DFT results

LaNaK2F6 in I4/m, no. 87, +1.5% biaxial strain parallel to (001), zero out-of-plane strain; DFT (PBEsol) (remark: doubtful); harmonic mean of the directional hole effective masses 4.317 m_0
ordered Hf0.5Ti0.5SSe in P-3m1, no. 164, biaxially strained by +0.5% in the (0001) plane; r²SCAN+rVV10; mean density of states in a window of roughly ±0.2 eV centred on EF 0.215 states/eV per atom
monoclinic gallium sesquisulfide in Cc, no. 9, +3.6% biaxial strain parallel to (001), zero out-of-plane strain; HSE06 hybrid DFT; calculated energy gap 2.9 eV [experiment: unstrained Ga2S3 (α, monoclinic, Cc): optical gap 3.44 eV]
CoCeSb2 in P4/nmm, no. 129; mBEEF; calculated energy gap 0.0 eV
CaB2S4 in I4/m; PBEsol+D3; calculated lowest direct bandgap 2.683 eV
Cu2SrSiSe4 in I222, no. 23; GW (G0W0@HSE06); calculated lowest direct bandgap 1.433 eV; 50th-percentile optical transition energy 6.261 eV
GaLaSe2 in Cm, no. 8; DFT (PBEsol); effective mass of electrons 0.48 m_0
SnLa2SrO6 in R3, no. 146, biaxially strained by +2% in the (0001) plane; DFT (PBEsol); average volume per atom 16 Å3/atom
SnGeC4 in P-3m1; HSE06 hybrid DFT; calculated energy gap 0.0 eV
Cu3IrSc4 in I4/mmm, no. 139, ordered I4/mmm structure with 50% unlike-atom pairs; r2SCAN meta-GGA; average volume per atom 17 Å3/atom
CuEuSBr in P4/nmm, no. 129; DFT (PBEsol); crystal density 6.441 g/cm³; mean NN distance 2.707 Å; length of lattice vector a 4.581 Å; cell parameter along the c axis 8.046 Å; average Br-site bond length (8 nearest neighbors) 3.112 Å
ordered MoZr0.5Ti0.5Si2 in Pm, no. 6; PET-OMAD-S (machine-learned potential); lowest q = 0 optical phonon frequency ν_opt (minus sign if imaginary) 141.1 1/cm
AuSbTe2 in Amm2, no. 38; r²SCAN+rVV10 (remark: doubtful: it includes the strain energy of another functional's geometry); enthalpy of formation -0.1 eV atom⁻¹
TaSi4C5 in P3m1, no. 156; PET-MAD-S 1.6 (machine-learned potential); lowest q = 0 optical phonon frequency ν_opt (minus sign if imaginary) 95.06 1/cm
Ga2ZnY3 in I4/mmm, no. 139, biaxially strained by +1.5% in the (001) plane; r2SCAN meta-GGA; length of lattice vector a 5.110 Å; cell parameter along the c axis 21.07 Å; crystal density 5.691 g/cm³; mean NN distance 3.087 Å; smallest first-neighbour distance of yttrium 3.081 Å; first-shell Y bond distance (max.) 3.122 Å
Ta5ZrSi4 in P4/m, no. 83; PET-OMat-S (machine-learned potential) (remark: without LO-TO splitting); highest phonon wavenumber at q = 0 (without LO–TO splitting) 448 1/cm
CTe2 (carbon ditelluride) in Pa-3, no. 205; SCAN+rVV10; harmonic mean of the directional hole effective masses 0.636 m_0
C18H12Br4 in P-1, no. 2, pressure: 2 GPa; r²SCAN+D3(BJ) (remark: without LO-TO splitting); highest phonon wavenumber at q = 0 (without LO–TO splitting) 3227 1/cm
In4AuPd2 in C2/m, no. 12; vdW-DF3-opt1; average volume per atom 21 Å3/atom
ScNbO4 (scandium niobate) in C2/c, no. 15; MS2 (remark: doubtful: it includes the strain energy of another functional's geometry); energy relative to the P-4m2 phase -127.1 meV atom⁻¹
VSiSe in P4/nmm, no. 129, cell parameters taken from NbSiSe; r²SCAN+rVV10; mean NN distance 2.538 Å; average V-site bond length (8 nearest neighbors) 2.596 Å
Ir6FeTi in P-6m2, no. 187; r2SCAN meta-GGA (remark: not the ground state); bulk modulus K 308 GPa
Fe2PdB2 in P4/mbm; DFT-LDA; average volume per atom 9 Å3/atom
ordered FeS0.25Te0.75 in P4mm, no. 99; rev-vdW-DF2; enthalpy of formation -0.2 eV atom⁻¹
CO2 (carbon dioxide) in P42/mnm, no. 136; SCAN (remark: doubtful: it includes the strain energy of another functional's geometry); enthalpy of formation -1.4 eV atom⁻¹
In6S7 (hexaindium heptasulfide) in P21/m, no. 11, uniaxial strain ∥ [010]: +0.8%; r2SCAN meta-GGA; strain energy per atom 0.326 meV atom⁻¹; axial stress under uniaxial loading (tensile positive) 0.598 GPa
Sr3MoO6 in P21/c, -1% biaxial strain in the (100) plane; DFT (PBEsol); effective mass of electrons 0.97 m_0
Ga2InBSb4 in R3m, no. 160, pressure: 1 GPa; mBEEF; mean density of states in a window of roughly ±0.2 eV centred on EF 0.061 states/eV per atom
V2Bi5O12 in C2/m, spins alternating (110) planes; HSE12s; calculated energy gap 2.4 eV
MgSrS2O8 in R-3, no. 148; SevenNet-l3i5 (machine-learned potential); polycrystalline shear modulus in the Voigt-Reuss-Hill approximation 31.75 GPa; aggregate Young's modulus Y (VRH) 79.16 GPa; elastic stiffness constant C11 113.6 GPa; elastic stiffness constant C12 37.83 GPa; elastic stiffness constant C13 31.04 GPa; elastic stiffness constant C33 62.93 GPa
Hg4SrGe3 in P4/mmm, no. 123; r²SCAN+D3(BJ); mean density of states in a window of roughly ±0.2 eV centred on EF 0.242 states/eV per atom
FeUSe3 in Cmcm, no. 63; DFT (PBEsol) (remark: doubtful); length of lattice vector b 10.68 Å; cell parameter along the c axis 9.132 Å; average Se-site bond length (2 nearest neighbors) 2.430 Å